Rh(111) with adsorbed HBr and no other surface species or termination layer, coverage 1.01 per nm², reacted: split into Br (on Rh) and H (on Rh), 1 Br-H bond opened
functional: r²SCAN+rVV10
remark: this method missed its lab check; other products may be lower
reactive adsorption energy from the gas (negative if exothermic): -2.50 eV

α-cristobalite SiO<sub>2</sub>(101) surface with 4.9 single silanol groups per nm², N atom (bonded to 3 C and Al) of intact adsorbed AlH3(NEtMe2), surface coverage 0.61 nm⁻²
functional: HSE06 ΔSCF on r²SCAN+rVV10 geometries
remark: its lab check passed, but had no case like this
core-level N 1s binding energy (from the vacuum level of the adsorbate-free surface, calibrated to one measured line): 405.89 eV

I_Mo in Mo<sub>3</sub>Si(110) (Si-terminated, site depth 1.5 Å), I moves off-site on relaxation
functional: RPBE on rescaled rev-vdW-DF2 geometries
remark: the same calculation in rev-vdW-DF2 missed its lab check on pure metals; metastable, as the impurity lies lower away from the site
substitution energy (I taken from gaseous HI minus ½ H2, Mo returned to solid Mo): 2.24 eV
segregation energy (from the like site 4.1 Å deep, negative if this site is favored): -3.41 eV

atomic Cl adsorbed on Ru(0001), with a quarter layer of O in hcp hollows (2×2), coverage of 0.99 nm⁻²
functional: r²SCAN+rVV10
deformation energy of the surface: 0.10 eV
interaction energy of the deformed adsorbate and surface: -3.69 eV
nonlocal dispersion term of the adsorption energy: -0.21 eV
zero-point energy change on adsorption: 0.03 eV
highest harmonic wavenumber of the adsorbate: 288 cm-1

the gas-phase dissociation Co(CO)(NO)(SMe2) → Co(CO)(NO) + Me2S
functional: PBE0-D3(BJ)//ωB97X-D3(BJ)
remark: not checked against measurements
bond dissociation energy at 0 K: 1.26 eV

O on N's site beside a vacancy of N in free-standing monolayer h-BN
functional: HSE06
remark: depends on the cell's size; not checked against measurements
binding energy (positive if they attract) (between neutral defects): 3.15 eV

wurtzite gallium nitride, Gd substituting for Ga (Gd<sub>Ga</sub>), N<sub>defect</sub> = 1E+20 cm-3, zero defect charge
functional: r²SCAN + T-matrix and Boltzmann transport
remark: this method missed its lab check
mean phonon-defect scattering rate from the mass change alone (1 THz): 0.079 ns⁻¹
mean phonon-defect scattering rate from the mass change alone (1.5 THz): 0.47 ns⁻¹
mean phonon-defect scattering rate from the mass change alone (2 THz): 2.0 ns⁻¹
mean phonon-defect scattering rate from the mass change alone (3 THz): 28 ns⁻¹
mean phonon-defect scattering rate from the mass change alone (4 THz): 87 ns⁻¹
mean phonon-defect scattering rate from the mass change alone (6 THz): 29 ns⁻¹

second transition state in the aqueous cleavage of the Si-O bond of Si(CH2SiH3)(OH)2-OSiH3 (a cluster model of a low-k film or a silane's monolayer) by H3PO4, 3 further explicit waters, etchant at 1 mol/L, associative path; at this point: H transfer
functional: B3LYP-D4/C-PCM
Si-O distance (bond to the leaving group): 1.737 Å
magnitude of the imaginary frequency: 459 cm-1

(110) silicon with HfO<sub>2</sub> over an interlayer of SiO<sub>2</sub>, O atom (bonded to 1 H at 0.97 Å, 1 Si at 1.71 Å and 1 Hf at 2.17 Å; bonded to the added H; 1.4 Å into the amorphous SiO2 from the SiO2/HfO2 interface nearest the channel's lower face) at interstitial H (charge +1; 1.5 Å into the amorphous SiO2 from the SiO2/HfO2 interface nearest the channel's lower face) in a stack
functional: r²SCAN ΔSCF on HSE06 geometries
remark: atoms' shifts narrowly missed their lab check; one small model of the interface; a final state kept from drawing electrons into an empty level
core-level O 1s binding-energy shift (relative to the mean line inside the amorphous SiO2 on the channel's upper face without the defect): 2.63 eV

low-density a-InGaZnO<sub>4</sub> (ρ = 5.24 g/cm³), In atom (bonded to 5 O; to 6 O without the defect; 3.53 Å from the defect) at interstitial H (charge -1; as H on metal; nearest metals In at 1.7 Å, Ga at 2.7 Å, Zn at 3.0 Å, Zn at 3.3 Å and Ga at 3.5 Å)
functional: r2SCAN
remark: not checked against measurements; a learned potential made the glass; usually not the lowest form at this charge; without the cell's charged background, about 0.2 eV higher per unit of positive charge; with the core hole its sign may differ
initial-state In 1s binding-energy shift (relative to its element's mean in the defect-free film): 0.41 eV
initial-state In 1s binding-energy shift (relative to the same atom without the defect): -0.10 eV

gas-phase reaction Ta(SiH3)Cl4 → TaCl4 + SiH3
functional: a collision-limit estimate on r²SCAN-D4//PBE0-D3(BJ)
remark: not checked against measurements
log10 of an upper bound on the high-pressure rate constant in s⁻¹ (200 °C): -1.7
log10 of an upper bound on the high-pressure rate constant in s⁻¹ (300 °C): 1.7
log10 of an upper bound on the high-pressure rate constant in s⁻¹ (400 °C): 4.0

O vacancy with added Cl near the amorphous HfO<sub>2</sub>/amorphous In<sub>2</sub>O<sub>3</sub> interface, at a depth of 1.0 Å in amorphous HfO<sub>2</sub> from interface 1
functional: HSE06
remark: one site in one model; includes a wider rearrangement of the stack; this method missed its lab check
transition level above valence band of amorphous In2O3 (+3/+1): 0.97 eV